Calculated properties

Q: What does r2SCAN+rVV10 give for CdAg2SiTe3S (Cm, #8)?
A: The electron effective mass m* is 0.15 m0.

Task: estimate the r²SCAN result for IrLiK2F6 (Fm-3m, #225).
Answer: B/G 2.29, longitudinal sound velocity 4.24 km/s, transverse elastic wave velocity vt 2.23 km/s, average speed of sound 2.50 km/s, characteristic Debye temperature Θ 315 K and glass limit of κ_lat 0.87 W/mK

Task: estimate the r²SCAN result for SnInPtCa (Cmc21, #36).
Answer: resistivity–mean free path product along the worst axis 27.8 ×10⁻¹⁶ Ω m²

Task: estimate the r²SCAN result for Ca2TlNaO4 (Imma, #74).
Answer: mh* along c 0.95 m0, effective mass of holes in the a direction 1.6 m0 and b-axis hole mass mh,b 2.1 m0

Task: estimate the r²SCAN result for NpGa4 (Imma).
Answer: Np 6d orbital occupancy per atom 2.8, barycentre of the filled part of the Np 6d band referenced to the Fermi energy -2.95 eV, Np 5f orbital occupancy per atom 4.1, barycentre of the filled part of the Np 5f band referenced to the Fermi energy -1.09 eV, Ga 4s orbital occupancy per atom 1.0 and barycentre of the filled part of the Ga 4s band referenced to the Fermi energy -6.07 eV

Task: estimate the r2SCAN+rVV10 result for C2H15MgNO11S (P-1, #2).
Answer: magnitude of e²qQ/h at the S site 0.911 MHz and highest zero-field quadrupole resonance frequency of the S nuclei 0.486 MHz

Q: What does r²SCAN give for Ga4Au7Y3 (C2/m, #12)?
A: The imaginary part of the dielectric constant due to interband transitions at 3 eV is 11 and the imaginary part of the dielectric constant due to interband transitions at 5 eV is 7.6.

Task: estimate the r2SCAN+U result for VZnCsP6O18 (P1, #1).
Answer: DOS effective mass md* of the conduction band 10 m0, conduction band effective density of states Nc at 300 K 8.5e+20 cm^-3, energy offset of the next same-spin conduction band 1.87 eV, energy separation to the opposite-spin conduction band minimum 1.26 eV, effective mass of a hole (m*h) 25 m0 and DOS effective mass m*_DOS (holes) 9.2 m0